Calculated properties

Calculations on the orthorhombic AlAsINa(110) surface (space group No. 69) (t_film = 5.9 Å) with PET-OMAD-S (machine-learned potential) yield an E_surf of 0.3 J/m2.